Calculated properties

gas-phase dissociative electron attachment e⁻ + TiMeF → TiF + CH3⁻ / B2GP-PLYP-D3(BJ)//ωB97X-D3(BJ) (remark: not checked against measurements) / thermochemical threshold energy at 0 K 2.76 eV
bilayer of α-In2Se3-type Ga2Se3 (fourfold side down) on α-In2Se3-type Ga2Se3 (fourfold side up) in AcBbA CbBaC stacking, stacking notation starts at the bottom, capitals mark anions / r2SCAN+rVV10 (remark: not checked against measurements; rough, as the fitted sliding curve is poor) / interlayer shear mode of rigid layers 12.3 cm-1
amorphous In-Ga-Zn oxide (In:Ga:Zn = 2:1:1), O atom (bonded to 2 In, 1 Ga and 1 Zn; 3.96 Å from the defect) at interstitial H (charge -1; as a hydroxyl; nearest metals Zn at 2.4 Å, Zn at 2.5 Å, In at 2.6 Å, In at 2.8 Å and In at 3.0 Å) / r²SCAN (remark: such values missed their lab check; a learned potential made the glass; metals trap two of the electrons, and in HSE06 such forms are almost never as stable as charge +1) / quadrupole coupling C_Q of ¹⁷O 1.58 MHz / field-gradient asymmetry η 0.34
non-crystalline In–Ga–Zn oxide with [In]:[Ga]:[Zn] = 1:3:6, 12 O atoms (those within 4 Å of the defect) at an O vacancy (charge 0; the missing O was bonded to 1 Ga and 3 Zn; nearest metals Ga at 1.6 Å, Zn at 1.6 Å, Zn at 1.9 Å, Zn at 2.5 Å and Zn at 3.3 Å) / r²SCAN (remark: not checked against measurements; a learned potential made the glass) / mean initial-state O 1s binding-energy shift (relative to the same atoms without the defect) 0.00 eV
bixbyite In2O3 (Ia-3), C migration by the vacancy mechanism, path: the lowest for long-range travel, on O's site, paired with a vacancy of O, charge 0 / HSE06 (remark: depends on the cell's size; not checked against measurements) / migration barrier 2.03 eV
HfZrO4 (Pc), C on O's site next to interstitial H, polar orthorhombic phase, Hf and Zr in alternate (001) planes, charge +3, at a 3-fold site of O, C1 symmetry / r²SCAN (remark: the structure may be metastable in r2SCAN) / bond length C-H (at the defect) 1.095 Å / net spin moment 0 μB
Hf₀.₅Zr₀.₅O₂:Mg (Pca2₁, 3.12% cation-site substitution, 1.56% of O sites vacant for charge balance), (001)-oriented film at -2% biaxial strain, single Zr₁₆Hf₁₅MgO₆₃ special quasirandom structure, lowest unconstrained polarization-switching path found for 32 formula units / HSE06 on r2SCAN+rVV10 geometries / computed band gap (at the transition state) 5.37 eV
non-crystalline SiO₂ with 4.1 surface OH groups per square nanometer, reaction OH* + phenol → OPh* + H2O, 1.45 nm² slab cell, gas phase at 10 Pa / transition-state theory on rev-vdW-DF2//r2SCAN+rVV10 (remark: this method missed its lab check on sticking probabilities; one patch of a glass that a learned potential made; the adsorbed and transition states count from slightly different forms of the surface; the slab has a lower form) / Arrhenius activation energy of the reaction from the adsorbed state (250 °C) 1.34 eV / log10 of the rate constant of the reaction from the adsorbed state in s⁻¹ (250 °C) 0.3
H-transfer step from adsorbed BHI to the Mo(110) surface, BHI* → BI* + H* / harmonic transition-state theory on rev-vdW-DF2 (remark: this method missed its lab check on barriers; the barrier may be far too high, as the path may not begin at the reactant's lowest pose; only an estimate, as no saddle converged) / log10 of the forward rate constant in s⁻¹ (200 °C) 9.6 / log10 of the forward rate constant in s⁻¹ (300 °C) 10.2 / log10 of the forward rate constant in s⁻¹ (400 °C) 10.6 / log10 of the backward rate constant in s⁻¹ (300 °C, per site at unit coverages) 9.4
gas-phase dissociative electron attachment e⁻ + P(tBu) → P⁻ + tBu / r2SCAN-D4//ωB97X-D3(BJ) (remark: not checked against measurements) / thermochemical threshold energy at 0 K 1.49 eV
single Se atom adsorbed on free-standing puckered GeSe monolayer / dielectric-dependent range-separated hybrid r2SCAN (remark: depends on the cell's size; an unsure charge correction; a charge is only barely stable; such values missed their lab check) / transition level above valence band (+2/+1) -0.28 eV / transition level below conduction band (+2/+1) 2.94 eV / transition level relative to the vacuum level (+2/+1) -5.80 eV
the reaction Al(Me-amd)I* → Al(Me-amd)* + I* on Al/Ir-terminated IrAl(110), Me-amd: N,N'-dimethylacetamidinate / RPBE//rev-vdW-DF2 (remark: this method puts whole depositions too far uphill) / reaction energy (each species adsorbed separately) -0.37 eV